Computed values

PBEsol predicts that tetragonal CuAgMnSnSe4 (I-4) (cell parameters taken from CuAgHgSnSe4) has a net magnetic moment μ of 0.60 μB/atom.